{"compound": "MgCdMnO3", "space_group": "P3m1", "method": "MACE-MPA-0 (machine-learned potential)", "polycrystalline shear modulus in the Voigt-Reuss-Hill approximation [GPa]": 20.04, "E_VRH [GPa]": 55.71, "elastic constant C11 [GPa]": 116.4, "elastic constant C12 [GPa]": 69.35, "elastic constant C13 [GPa]": 72.51, "elastic constant C33 [GPa]": 98.80}
{"compound": "CdHgSe2", "space_group": "Cm", "method": "r2SCAN", "polycrystalline shear modulus in the Voigt-Reuss-Hill approximation [GPa]": 14.14, "E_VRH [GPa]": 38.80, "ν (Hill average)": 0.373, "polycrystalline longitudinal elastic wave velocity vl [km s⁻¹]": 3.224, "vt (polycrystal) [km s⁻¹]": 1.453, "Debye temperature from elastic constants [K]": 158.4}
{"compound": "Ge7Sn3", "space_group": "Imm2", "method": "SevenNet-l3i5 (machine-learned potential)", "polycrystalline shear modulus in the Voigt-Reuss-Hill approximation [GPa]": 18.18, "E_VRH [GPa]": 49.07, "ν (Hill average)": 0.349, "empirical-model Hv [GPa]": 2.746, "polycrystalline longitudinal elastic wave velocity vl [km s⁻¹]": 3.838, "vt (polycrystal) [km s⁻¹]": 1.847}
{"compound": "GaB3N2As2", "space_group": "P3m1", "method": "PET-OMAD-S (machine-learned potential)", "polycrystalline shear modulus in the Voigt-Reuss-Hill approximation [GPa]": 66.08, "E_VRH [GPa]": 175.4, "elastic constant C11 [GPa]": 236.1, "elastic constant C12 [GPa]": 177.4, "elastic constant C13 [GPa]": 62.95, "elastic constant C33 [GPa]": 453.4}
{"compound": "TiWSi4", "space_group": "Cmmm", "method": "MACE-MPA-0 (machine-learned potential)", "polycrystalline shear modulus in the Voigt-Reuss-Hill approximation [GPa]": 145.8, "E_VRH [GPa]": 355.8, "ν (Hill average)": 0.220, "polycrystalline longitudinal elastic wave velocity vl [km s⁻¹]": 7.572, "vt (polycrystal) [km s⁻¹]": 4.535, "Debye temperature from elastic constants [K]": 628.5}
{"compound": "In5GaN6", "space_group": "P31m", "method": "PET-OMAD-S (machine-learned potential)", "polycrystalline shear modulus in the Voigt-Reuss-Hill approximation [GPa]": 57.54, "E_VRH [GPa]": 151.4, "elastic constant C11 [GPa]": 219.0, "elastic constant C12 [GPa]": 108.7, "elastic constant C13 [GPa]": 83.51, "elastic constant C33 [GPa]": 242.7}
{"compound": "zinc-blende SiGe", "space_group": "F-43m", "method": "SevenNet-0 (machine-learned potential)", "polycrystalline shear modulus in the Voigt-Reuss-Hill approximation [GPa]": 31.46, "E_VRH [GPa]": 83.07, "energy per atom referenced to the P3m1 structure [meV atom⁻¹]": -3.41}
{"compound": "Ti3PtSi4", "space_group": "Pm", "method": "MACE-MPA-0 (machine-learned potential)", "polycrystalline shear modulus in the Voigt-Reuss-Hill approximation [GPa]": 45.01, "E_VRH [GPa]": 121.2}